Crystal  Symmetry  Case  Method  Remark  Result
amorphous InGaZnO4  -  O atom (bonded to 1 In, 1 Ga and 1 Zn; 2.82 Å from the defect) at interstitial H (charge +1; as a hydroxyl; nearest metals In at 2.5 Å, In at 2.7 Å, In at 2.7 Å, Ga at 2.7 Å and Ga at 2.8 Å)  HSE06 on r2SCAN geometries  such values missed their lab check; a learned potential made the glass  ¹⁷O quadrupolar coupling constant C_Q 4.55 MHz
the aqueous oxidation of the Si-H bond of Si(SiH3)(NH2)(OH)-H (a cluster model of silicon with nitrogen) by HO2⁻  -  3 further explicit waters, etchant at 1 mol/L, multistep oxidation  LC-ωPBE-D3(BJ)/SMD//B3LYP-D4  this method missed its lab check; probably overstates the barrier, as another protonated group would leave first  Gibbs free energy of activation ΔG‡ at 25 °C for the greatest climb from the reactants or any previously reached minimum (whether or not on the path) 77.2 kJ mol⁻¹; log₁₀(k_TST/s⁻¹) per bond (25 °C, [etchant] = 1 M) -0.7
monolayer SnSe in the SnS structure  -  at +1% biaxial strain, in a form with the cell's two metals shifted opposite ways, on the polar form's lattice  r2SCAN meta-GGA  not checked against measurements  ΔE vs. the polar structure 93.55 meV per 4-atom cell
single interstitial W atom in a-Ni60Nb40  -  relaxed from the largest voids, site-averaged  RPBE on r2SCAN geometries  not checked against measurements; a learned potential made the glass  E_sol (ref. bulk W) 0.95 eV
amorphous mixed oxide of indium, gallium and zinc in the atomic proportions 1:1:2  -  O atom (bonded to 1 In and 2 Zn; to 1 In and 3 Zn without the defect; 2.95 Å from the defect) at an O vacancy (charge 0; the missing O was bonded to 2 In and 1 Ga; nearest metals In at 2.0 Å, In at 2.4 Å, Ga at 2.6 Å, Zn at 3.1 Å and In at 3.8 Å)  LAK on r2SCAN geometries  such values missed their lab check; a learned potential made the glass  ¹⁷O quadrupolar coupling constant C_Q 3.69 MHz
β-Si3N4  P63/m  Al on Si's site next to interstitial H, charge -1, spin 1/2, about Cs symmetry, nucleus: N with 2 Si at 1.70 Å and 1 Al at 1.84 Å, 2.37 Å from the atom with the most spin  HSE06 hybrid DFT  this charge is never the stable one; the sign means little, as η is near 1  ¹⁴N nuclear quadrupole coupling constant -1.57 MHz; quadrupolar asymmetry parameter ηQ 0.94
clean Si(001)-2×1 with one C atom at the nearest top-layer site of the same type, not bonded to the site  -  reaction PH3(g) → PH2* + H* (dissociative adsorption) at the two atoms of one dimer (bare Si and bare Si), periodic surface cell, 2.36 nm²  RPBE//r2SCAN+rVV10  not checked against measurements  E_ads of the unreacted molecule (negative = bound) -0.71 eV; overall reaction energy, from the separated reactants to the product -1.80 eV
CoSi2(311)  Fm-3m  outer planes as cut: Si/Co/Si/Si at depths of 0.0/0.4/0.8/1.6 Å  RPBE//rev-vdW-DF2  not checked against measurements  surface energy 1.8 J/m2